Calculated properties

missing Ga atom near the Al$_2$O$_3$/Ga-terminated GaAs(001) interface, IF 1, upper cation-terminated (001) GaAs face against Al$_2$O$_3$, depth 0.8 Å in GaAs, NN: 2 As, 2 O by HSE06 (remark: one site in one model) -> net spin moment (charge state 0) 1 μB, shortest distance across the vacancy, O-As (charge state 0) 1.80 Å, largest Hirshfeld spin of one atom, on As (charge state 0) 0.58 μB
anatase TiO2 in I41/amd, Co on Ti's site, charge +1, spin 1, about Cs symmetry, nucleus: Ti with 6 O at 1.94 to 2.00 Å, 3.01 Å from the atom with the most spin by r²SCAN on HSE06 geometries (remark: hardly checked against measurements for such a metal; a lower, rearranged state exists; in a test radical the isotropic part was over 25% off the all-electron value) -> isotropic ⁴⁷Ti hyperfine coupling a -1.24 MHz, axial ⁴⁷Ti hyperfine coupling b (A∥ = a + 2b) -0.18 MHz
the gas-phase protolysis SiHI2OCH3 + CH3OH → SiI2(OCH3)2 + H2 by transition-state theory with Eckart tunneling on r²SCAN-D4//ωB97X-D3(BJ) (remark: the same calculation in ωB97M-V missed its lab check on rates) -> log10 of the rate constant in cm³ molecule⁻¹ s⁻¹ (100 °C, high-pressure limit) -27.6, log10 of the rate constant in cm³ molecule⁻¹ s⁻¹ (200 °C, high-pressure limit) -25.0, log10 of the rate constant in cm³ molecule⁻¹ s⁻¹ (300 °C, high-pressure limit) -23.3, log10 of the rate constant in cm³ molecule⁻¹ s⁻¹ (400 °C, high-pressure limit) -22.0
amorphous In-Zn oxide (In:Zn = 2:1), O atom (bonded to 3 In and 1 Zn; to 2 In and 1 Zn without the defect; 3.32 Å from the defect) at interstitial H (charge -1; as H on metal; nearest metals In at 1.8 Å, In at 1.9 Å, Zn at 2.6 Å, In at 3.2 Å and Zn at 3.5 Å) by r²SCAN (remark: such values missed their lab check; a learned potential made the glass; usually not the lowest form at this charge) -> quadrupole coupling C_Q of ¹⁷O 6.48 MHz, field-gradient asymmetry η 0.44
bixbyite In$_2$O$_3$, Pd$_\text{In}$ center, charge 0, spin 1/2, on the In site with 6 O at a mean 2.18 Å, about Ci symmetry, nucleus: Pd with 6 O at 2.06 to 2.27 Å, part of the defect and with the most spin by HSE06 -> net spin on the atom (in its Voronoi cell) 0.644 electrons, net s spin on the atom (in its PAW sphere) 0.002 electrons, net p spin on the atom (in its PAW sphere) -0.003 electrons, net d spin on the atom (in its PAW sphere) 0.640 electrons
amorphous oxide with a metal composition of In:Ga:Zn = 2:3:1, metal with a share of the trapped electrons at an O vacancy holding one H (charge -1; with two electrons trapped on metals) by r²SCAN ΔSCF (remark: not checked against measurements; a learned potential made the glass; without the cell's charged background, about 0.2 eV higher per unit of positive charge; some sites may ionize in a larger cell; some sites aren't minima in HSE06; some sites include a lasting rearrangement of the glass; most sites are probably less stable than at charge +1) -> core-level Ga 2p binding-energy shift (relative to its element's mean in the defect-free film, mean over 24 sites where that is Ga) -0.56 eV, core-level Ga 2p binding-energy shift (relative to its element's mean in the defect-free film, lowest of 24 sites where that is Ga) -0.98 eV, core-level Ga 2p binding-energy shift (relative to its element's mean in the defect-free film, highest of 24 sites where that is Ga) 0.02 eV, core-level In 3d binding-energy shift (relative to its element's mean in the defect-free film, mean over 26 sites where that is In) -0.42 eV, core-level In 3d binding-energy shift (relative to its element's mean in the defect-free film, lowest of 26 sites where that is In) -0.74 eV, core-level In 3d binding-energy shift (relative to its element's mean in the defect-free film, highest of 26 sites where that is In) 0.21 eV
GeS$_2$ glass, one Ne atom, lowest-energy interstitial site of one cell, centre 3.36 Å from the nearest pristine host atom, shortest contact with the host Ne···Ge 3.40 Å by rev-vdW-DF2 on r²SCAN+rVV10 geometries (remark: not checked against measurements; a learned potential made the glass) -> solution energy (from the free gas, negative if bound) -0.09 eV
a free-standing (111) film of 5 cation layers cut from non-polar orthorhombic (Pbcn) Hf0.5Zr0.5O2, indexed on a 4.9 × 5.7 × 5.2 Å cell, Hf and Zr in alternate planes, with 2 × (O replaced by NH) on each face per 48 Å² cell by r²SCAN on r²SCAN+rVV10 geometries (remark: not checked against measurements) -> energy of the crystal that it was cut from relative to the bulk monoclinic (P21/c) phase 107.4 meV per cation
HfO2/SiO2 on Si0.5Ge0.5(001) strained to Si, O atom (bonded to 2 Si at 1.61 to 1.65 Å with an angle of 148°; 2.2 Å from the defect's centre; 1.1 Å into the amorphous SiO2 from the Si0.5Ge0.5/SiO2 interface at the channel's upper face) at an O vacancy (charge 0; 0.1 Å into the amorphous SiO2 from the Si0.5Ge0.5/SiO2 interface at the channel's upper face) in a stack by PBEsol ΔSCF on HSE06 geometries (remark: atoms' shifts narrowly missed their lab check; one small model of the interface; the alloy is an ordered stand-in) -> core-level O 1s binding-energy shift (relative to the mean line inside the amorphous SiO2 on the channel's upper face without the defect) -0.65 eV, initial-state part of the O 1s shift (relative to the mean line inside the amorphous SiO2 on the channel's upper face without the defect) 0.03 eV, final-state (screening) part of the O 1s shift (relative to the mean line inside the amorphous SiO2 on the channel's upper face without the defect) -0.68 eV
gaseous GeBr3I, name: tribromoiodogermane by binary-encounter-Bethe (BEB) theory on G0W0 levels//ωB97X-D3(BJ) (remark: not checked against measurements) -> total electron-impact ionization cross section at 12 eV 1.17 Å², total electron-impact ionization cross section at 15 eV 4.95 Å², total electron-impact ionization cross section at 20 eV 10.5 Å², total electron-impact ionization cross section at 30 eV 17.0 Å², total electron-impact ionization cross section at 50 eV 20.9 Å², total electron-impact ionization cross section at 70 eV 20.9 Å²
zinc blende AlP in No. 216, Cu$_\text{Al}$ center by DD-RSH-CAM (remark: this method missed its lab check on levels) -> zero phonon line (electron capture at charge 0) 1.86 eV, relaxation energy (electron capture at charge 0) 0.25 eV, mean phonon energy (electron capture at charge 0) 39 meV, lower bound on the Huang Rhys factor (electron capture at charge 0) 6.4, classical barrier to nonradiative capture (electron capture at charge 0) 2.57 eV, emission peak if radiative (electron capture at charge 0) 1.60 eV
amorphous oxide with a metal composition of In:Ga:Zn = 5:1:3, O atom (bonded to 3 In and 1 Zn; 3.52 Å from the defect) at interstitial H (charge -1; as a hydroxyl; nearest metals In at 2.3 Å, Zn at 2.5 Å, In at 2.5 Å, In at 2.7 Å and Zn at 3.0 Å) by LAK on r²SCAN geometries (remark: such values missed their lab check; a learned potential made the glass; metals trap two of the electrons, and in HSE06 such forms are almost never as stable as charge +1; includes a lasting rearrangement of the glass) -> quadrupole coupling C_Q of ¹⁷O -2.33 MHz
a parallel bilayer of GaSe-type AlS on GaS in AbbA CaaC stacking, sites lettered from the bottom, anions in capitals, strained to a common lattice by HSE06-D3(BJ) on r²SCAN+rVV10 geometries (remark: not checked against measurements; sensitive to the layer spacing, which this method didn't relax) -> energy relative to AbbA BccB stacking -0.78 meV per unit cell
polar orthorhombic HfO$_2$ in No. 29, Ta$_\text{Hf}$-Zr$_\text{Hf}$, charge -1, spin 1, about C1 symmetry, nucleus: Zr with 7 O at 2.06 to 2.32 Å, part of the defect, 3.34 Å from the atom with the most spin by HSE06 (remark: the electron may be partly the host's own) -> net spin on the atom (in its Voronoi cell) 0.053 electrons, net s spin on the atom (in its PAW sphere) 0.004 electrons, net d spin on the atom (in its PAW sphere) 0.039 electrons, net f spin on the atom (in its PAW sphere) 0.001 electrons
the reaction CC(O)O* → CO2* + C* on Rh(100) by r²SCAN+rVV10//rev-vdW-DF2 (remark: not checked against measurements) -> reaction energy (each species adsorbed separately) -1.19 eV
6-atom Sb cluster on hydroxylated α-Al$_2$O$_3$(0001), with 15.3 bridging OH per nm², no reaction with the surface by PBEsol (remark: the same calculation in r2SCAN+rVV10 missed its lab check; the flat form isn't level) -> energy of the heaped or upright form less the flat-lying form -1.73 eV
amorphous oxide with a metal composition of In:Ga:Zn = 1:4:1, In atom (with a share of the trapped electrons; neighbours O at 2.03, 2.14 and 2.19 Å; nearest metal Ga at 2.53 Å; 3.4 Å from the defect) at interstitial H (charge -1; as a hydroxyl; nearest metals Ga at 2.5 Å, Ga at 2.7 Å, In at 2.7 Å, In at 2.7 Å and Zn at 2.8 Å) by r²SCAN (remark: a learned potential made the glass; metals trap two of the electrons, and in HSE06 such forms are almost never as stable as charge +1; includes a lasting rearrangement of the glass) -> gain of s electrons in the atom's sphere (relative to the same atom without the defect) 0.16
a 2-atom Sb cluster on bare Ge(100), with buckled dimers (p(2×2)), lowest form found, unreacted with the surface by PBEsol (remark: the same calculation in r2SCAN+rVV10 missed its lab check; may include a change of the surface itself; the intact adatom is only metastable) -> binding energy per atom against isolated adatoms (positive if bound) 0.62 eV, energy to detach one atom as an isolated adatom 1.23 eV
zircon-type ZrSiO$_4$, F$_\text{O}$-H$_\text{i}$, charge -1, spin 1/2, about C1 symmetry, nucleus: O with 1 Si at 1.61 Å and 2 Zr at 2.20 to 2.23 Å, 2.23 Å from the atom with the most spin by HSE06 -> principal ¹⁷O hyperfine value (smallest in size) 0.22 MHz, principal ¹⁷O hyperfine value (middle in size) 5.41 MHz, principal ¹⁷O hyperfine value (largest in size) 5.84 MHz, core-polarization part of the isotropic ¹⁷O hyperfine coupling 0.67 MHz
bare (010) surface of NiSi (space group Pnma, b < a and b < c), I atom (bonded to Ti, and to 2 Ni of the surface) of intact adsorbed TiI4, surface coverage 0.89 nm⁻² by r²SCAN ΔSCF on r²SCAN+rVV10 geometries (remark: not checked against measurements; the thin slab distorts; the surface is metastable, as it has a lower form; partly dissociated, with a bond stretched by over 18%; at best metastable, as a reacted form is lower) -> core-level I 3d5/2 binding-energy shift (relative to I bonded to Ti in gaseous titanium tetraiodide, after adding the adsorbate-free surface's work function) -1.94 eV, initial-state part of the I 3d5/2 shift (relative to I bonded to Ti in gaseous titanium tetraiodide, after adding the adsorbate-free surface's work function) 0.53 eV, final-state (screening) part of the I 3d5/2 shift (relative to I bonded to Ti in gaseous titanium tetraiodide, after adding the adsorbate-free surface's work function) -2.47 eV
Si$_3$H$_8$* → SiH$_3$SiH$_2$* + SiH$_3$* on Si-terminated NiSi$_2$(111) with 1.7 PF$_3$ nm⁻² preadsorbed, lateral cell area: 1.15 nm² by harmonic transition-state theory on rev-vdW-DF2 (remark: this method missed its lab check on clean surfaces' barriers; an adsorbed state may be short-lived; only an estimate, as no saddle converged) -> log10 of the backward rate constant in s⁻¹ (300 °C, per site at unit coverages) -4.9
hydrogen interstitial (H_i) in a-In-Ga-Zn-O with In:Ga:Zn = 10:1:1, 177-atom cell, configuration 6 by HSE06 (relaxed in HSE06) + transition-state theory with r²SCAN prefactors (remark: a learned potential made the glass; the activation energy is too high, to judge by measurements) -> log10 of the defect's diffusivity in cm²/s (charge +1, at 100 °C) -16.8, log10 of the defect's diffusivity in cm²/s (charge +1, at 200 °C) -13.5, log10 of the defect's diffusivity in cm²/s (charge +1, at 300 °C) -11.4
aqueous cleavage of the Ge-Ge bond of Ge(OGeH3)2(GeH3)-GeH3 (a cluster model of germanium under its native oxide) by HF, plus 3 explicit H2O, etchant conc. 1 M, proceeding associatively by LC-ωPBE-D3(BJ)/SMD//B3LYP-D4 (remark: this method missed its lab check; rough, as its top isn't a saddle; ωB97M-V's barriers for Ge and SiGe are far above those from measured etch rates) -> Gibbs energy barrier at 25 °C (largest rise from the reactants or any minimum reached first) 143.7 kJ/mol, log10 of the Eyring rate per bond in s⁻¹ (25 °C, 1 mol/L of etchant) -12.4
amorphous Ga-Zn mixed oxide with a molar Ga-to-Zn ratio of 1:1, Zn atom (with a share of the trapped electrons; neighbours O at 1.92, 2.22 and 2.30 Å; nearest metal Zn at 2.39 Å; 1.66 Å from the defect) at an O vacancy holding one H (charge -1; as H on metal; the missing O was bonded to 1 Ga and 3 Zn; nearest metals Zn at 1.7 Å, Ga at 1.7 Å, Zn at 1.8 Å, Zn at 2.1 Å and Zn at 3.7 Å) by r²SCAN (remark: a learned potential made the glass; it may ionize in a larger cell; metals trap two of the electrons) -> gain of s electrons in the atom's sphere (relative to the same atom without the defect) 0.13
molybdenite (MoS$_2$) in No. 194, Au$_\text{Mo}$ center by HSE06 -> emission width at 300 K (hole capture at charge -1) 0.17 eV
4H-SiC in No. 186, Ga$_\text{Si}$-Vac$_\text{C}$, 4H host, defect charge -1, C site (C–Si 4 × 1.89 Å) and Si site (Si–C 4 × 1.89–1.90 Å) by r²SCAN (remark: such values missed their lab check; the frozen core may make Si's shifts 10 to 20% too large) -> initial-state Si 2p binding-energy shift from the perfect crystal (one atom 3.3 Å from the defect's centre) -0.50 eV, initial-state Si 2p binding-energy shift from the perfect crystal (one atom 3.7 Å from the defect's centre) -0.47 eV
hydrogen-free a-SiOC containing 9 at.% carbon (Si$_{42}$C$_{10}$O$_{64}$ cell), one NO molecule, at one cell's bottleneck, in a ring of 8 Si, 1 C and 7 O atoms, centred 2.29 Å from the nearest atom of the undisturbed glass, closest contact O to O 2.50 Å by r²SCAN+rVV10 (remark: the glass is a bond-switching model; the search can miss sites where the gas takes an electron or reacts; the barrier is only a lower bound for its path) -> length of the hop over the barrier 2.9 Å, largest net move of an atom of the glass in the hop over the barrier 0.2 Å, barrier of that single hop from its shallower side (at coarser settings) 0.02 eV, barrier of that single hop from its deeper side (at coarser settings) 0.73 eV
monoclinic ZrO$_2$, Cl$_\text{O}$-F$_\text{O}$, charge +1, spin 1/2, on the O site with 3 Zr at a mean 2.09 Å and the O site with 3 Zr at a mean 2.09 Å, about C1 symmetry, nucleus: Zr with 5 O at 2.11 to 2.21 Å, 1 F at 2.30 Å and 1 Cl at 2.45 Å, with the most spin by DD-PBE0 on HSE06 geometries (remark: not checked against measurements) -> quadrupole coupling eQVzz/h of ⁹¹Zr -45.2 MHz
a-InGaZnO$_4$ (cooling rate 270 K/ps), O atom (bonded to 2 In, 1 Ga and 1 Zn; to 2 In and 1 Ga without the defect; 3.73 Å from the defect) at an O vacancy with one H 4.0 Å away (charge +1; as H on metal; the missing O was bonded to 1 In and 2 Zn; the metals nearest to the vacant site are Zn at 1.8 Å, In at 2.2 Å, Zn at 2.3 Å, In at 2.8 Å and Ga at 3.1 Å) by LAK on r²SCAN geometries (remark: such values missed their lab check; a learned potential made the glass; includes a lasting rearrangement of the glass) -> quadrupole coupling C_Q of ¹⁷O 4.84 MHz
bare Cu(111), surface Cu atom (bonded to H and 9 Cu; level with the adsorbate-free surface's top heavy atom; one of 2 alike) beside the adsorbed product of the step GeH4 → GeH3* + H*, coverage 1.14 per nm² by RPBE ΔSCF on r²SCAN+rVV10 geometries (remark: its lab check passed, but had no case like this; the product may have lower forms) -> core-level Cu 2p3/2 binding energy (from the Fermi level, calibrated to one measured line) 932.73 eV, core-level Cu 2p3/2 binding-energy shift (relative to the substrate's own line) -0.08 eV
rutile GeO$_2$ in No. 136, Mn$_\text{Ge}$ center, charge 0, spin 3/2, about D2h symmetry, nucleus: O with 3 Ge at 1.88 to 1.92 Å, 4.32 Å from the atom with the most spin, mean of 2 alike by PBEsol on HSE06 geometries -> isotropic ¹⁷O hyperfine coupling a 0.31 MHz, axial ¹⁷O hyperfine coupling b (A∥ = a + 2b) 0.21 MHz, quadrupole coupling eQVzz/h of ¹⁷O 7.87 MHz, net spin on the atom (in its Voronoi cell) -0.004 electrons
diffusion of the Ge interstitial or interstitialcy along the Σ13 (510)[001] symmetric tilt grain boundary in diamond-cubic Si, charge state 0 by r²SCAN (remark: not checked against measurements) -> segregation energy from the same defect in bulk Si (negative if bound) -1.87 eV